Formula  Space group  System  Method  Remark  Result
alpha-quartz SiO$_{2}$  P3$_{2}$21, #154  Hf on the Si site adjacent to S on the O site, charge +1, spin 1/2, about C1 symmetry, nucleus: O with 1 Si at 1.61 Å and 1 Hf at 1.93 Å, 2.81 Å from the atom with the most spin  HSE06  -  l = 1 component of the spin population in the atom's PAW sphere 0.026 electrons
amorphous In-Zn oxide (In:Zn = 1:2)  -  In atom (bonded to 6 O; to 5 O without the defect; 3.68 Å from the defect) at an O vacancy with one H 3.9 Å away (charge -1; as H on metal; the missing O was bonded to 1 In and 3 Zn; the metals nearest to the vacant site are In at 1.7 Å, Zn at 1.8 Å, In at 2.4 Å, In at 2.5 Å and Zn at 3.2 Å)  r²SCAN  such values missed their lab check, which had only other elements; a learned potential made the glass; it may ionize in a larger cell; metals trap two of the electrons, and in HSE06 such forms are almost never as stable as charge +1; includes a lasting rearrangement of the glass  C_Q(¹¹⁵In) -221 MHz; η (EFG) 0.57
hydroxylated w-ZnO(0001) with a bridging OH coverage of 5.6 nm⁻²  -  surface Zn atom (bonded to 4 O; 1.3 Å below the adsorbate-free surface's top heavy atom) beside intact adsorbed H2S, adsorbed at a surface density of 0.92 × 10¹⁴ per cm²  r2SCAN ΔSCF on r2SCAN+rVV10 geometries  its lab check passed, but had no case like this; the slab has an unscreened polarization field; the slab's own field lowers the top's lines by roughly 0.2 eV against the substrate's; its calibration, in a metal, may not carry over; at best metastable, as a reacted form is lower; a bond of the surface opens  BE(Zn 2p3/2) relative to E$_{vac}$ of the surface prior to adsorption (single-line experimental calibration) 1024.72 eV
N$_{2}$O/fluorinated rutile-SnO$_{2}$(110) (F_t 4.7 nm⁻², F_br 4.7 nm⁻²)  -  non-dissociative adsorption, θ = 0.78 nm⁻²  r2SCAN+rVV10  not checked against measurements; depends on the slab's thickness  ΔE$_{ads}$ (negative means binding) -0.30 eV
InGaZnO$_{4}$  P2/m, #10  Al on the Zn site adjacent to the Ga vacancy, ordered cations, spin moment of 1 μB in the -1 charge state and 0 μB in the -2 charge state  HISS  one charge is never the lowest (negative U); the same atoms are lower as another defect; such values missed their lab check  FWHM at 0 K of the luminescence from hole capture by a centre of charge -2 0.49 eV
HfO2  Pca21  F on O's site next to Sr on Hf's site, charge 0, spin 1/2, on the O site with 3 Hf at a mean 2.10 Å, about C1 symmetry, nucleus: O with 1 O at 2.07 Å and 4 Hf at 2.17 to 2.33 Å, 2.07 Å from the atom with the most spin  r2SCAN on HSE06 geometries  this charge is never the stable one; the electron may be partly the host's own  ¹⁷O quadrupolar coupling constant C$_{Q}$ -5.34 MHz; ∫(ρ↑ − ρ↓) dV over the atom's Voronoi cell 0.353 electrons
Si$_{3}$H$_{8}$(ads) → SiH$_{3}$SiH$_{2}$(ads) + SiH$_{3}$(ads) on Si-terminated WSi$_{2}$(112) (tetragonal phase) precovered with 14.5×10¹⁴ F atoms/cm²  -  lateral cell area: 1.24 nm²  rev-vdW-DF2  this method missed its lab check on clean surfaces' barriers; the layer has a lower arrangement that the search missed; the surface itself rearranges; counts from the reactant's rearranged layer; may include a further rebuilding of the surface; a lower path may have been missed; only an estimate, as no saddle converged  apparent activation energy relative to the gas-phase reactant 2.08 eV
MoC  P-6m2  dissolved Au, rich limits set by the pure elements or spontaneous vacancies, ignoring other compounds  PBEsol on r2SCAN geometries  the same calculation in r2SCAN missed its lab check; this route is in doubt  Mo-rich equilibrium activation enthalpy of diffusion via V_C, with its most stable site as the zero of energy 7.11 eV; equilibrium activation energy for diffusion by the C vacancy mechanism, relative to its most stable site (C-rich limit) 8.46 eV